Computed values

- Li3Ce2US6 (C2/m, monoclinic): r2SCAN volume per atom 22 Å³ per atom
- cubic BaSr$_3$Sb$_3$ (P2$_1$3): r²SCAN+rVV10 volume per atom 37 Å³ per atom
- BaMg2CoH8 (P-3m1): r2SCAN volume per atom 10 Å³ per atom
- rhombohedral RbRa$_2$IO$_6$ (R$\bar{3}$): r2SCAN volume per atom 18 Å³ per atom